Simulation summary

compound & symmetry & system & method & thermopower of the undoped material at 300 K [uV/K] \\
\hline
tiemannite (mercury selenide) & - & temperature: 300 & a constant relaxation time in PBEsol with spin-orbit coupling & -31 \\
RbLiCd2Bi2 & P-3m1 & temperature: 300 & a constant relaxation time in PBEsol with spin-orbit coupling & -55 \\
Bi₂Sb₂Se₃ & #166 & temperature: 300 & a constant relaxation time in r2SCAN with spin-orbit coupling & -15 \\
TbTaRu2 & Fm-3m & temperature: 300 & a constant relaxation time in r2SCAN with spin-orbit coupling & -4 \\
Bi₂SeCl & #166 & temperature: 300 & a constant relaxation time in r2SCAN with spin-orbit coupling & -18 \\